Computed values

Calculations on the P_Se defect in 2H-WSe2 (2H polytype, at the measured lattice, charge -1, atom: W with 1 P at 2.44 Å and 5 Se at 2.52 to 2.54 Å, 2.4 Å from the defect) with PBEsol ΔSCF on r²SCAN geometries (remark: such values missed their lab check, which had only other elements) yield a W 4f core-level binding energy shift from the defect-free crystal of -0.57 eV.